formula & case & theory & remark & vertical 0-to--1 level measured from the valence band maximum of 4H-SiC [eV] & reorganisation energy released in charge state -1 after vertical charge transition from 0 [eV] & vertical -1-to-0 level measured from the valence band maximum of 4H-SiC [eV] & reorganisation energy released in charge state 0 after vertical charge transition from -1 [eV] & ΔQ (0/-1) [amu^½ Å] \\
\hline
C vacancy near the SiO$_2$/4H-SiC interface, with SiO$_2$ on both polar faces & 3.8 Å into the 4H-SiC from interface 1, the Si face, (0001), of 4H-SiC against SiO2, at a site bonded to 4 Si & HSE06 & one site in one model; this method missed its lab check; includes rebonding & 3.20 & 0.61 & 1.77 & 0.82 & 3.0 \\